- Sb2SeTe2, free-standing 2D crystal, 2L, θ = 180°, Se atop Sb: PBE+D3(BJ) (remark: doubtful) electron affinity 4.05 eV
- PtSSe, free-standing 2D crystal, 2L, θ = 180°, S atop Pt: RPBE (remark: doubtful) electron affinity 3.99 eV
- MoSe2 (molybdenum(IV) selenide), free-standing 2D crystal, untwisted bilayer, Se facing a hollow of the other layer: DFT (PBE) (remark: doubtful) electron affinity 3.90 eV
- SnS2 (stannic sulfide), free-standing 2D crystal: r2SCAN+D3(BJ) electron affinity 5.17 eV
- BiSbTe3, free-standing 2D crystal, untwisted bilayer, Te over a subsurface Te site of the other layer: r2SCAN+D4 (remark: doubtful) electron affinity 4.22 eV
- PbCl2 (lead dichloride), free-standing 2D crystal: rev-vdW-DF2 electron affinity 4.47 eV
- GeBiSbSe4, free-standing 2D crystal: hybrid DFT (HSE06) (remark: doubtful) electron affinity 4.79 eV
- BiSbSe3, free-standing 2D crystal, untwisted bilayer, Se over a subsurface Se site of the other layer: PBE+D3(BJ) (remark: doubtful) electron affinity 4.96 eV
- ZrSeTe, free-standing 2D crystal, bilayer, parallel stacking, Te over Se: HSEsol (remark: doubtful) electron affinity 5.17 eV
- GaS (gallium monosulfide), free-standing 2D crystal, 2L, θ = 180°, S-over-hollow registry: HSE06@PBE electron affinity 3.63 eV
- PtSe2 (platinum(IV) selenide), free-standing 2D crystal, bilayer, parallel stacking, Se over Pt: PBE+rVV10L electron affinity 4.55 eV
- InGaSSe, free-standing 2D crystal: PBE+rVV10L (remark: doubtful) electron affinity 4.49 eV
- ZrS2 (zirconium disulphide), free-standing 2D crystal: DFT (PBE) electron affinity 5.38 eV
- MnBi2Te4, sheet, two layers, parallel, Te over Bi: PBE+D3(BJ) electron affinity 4.07 eV
- SnZnTe2, free-standing 2D crystal, 2L, θ = 180°, Te-over-hollow registry: PBEsol+D3 (remark: doubtful) electron affinity 5.38 eV
- MoTe2 (molybdenum(IV) telluride), free-standing 2D crystal, 2L, θ = 180°, Te atop Mo: DFT (LDA) electron affinity 4.12 eV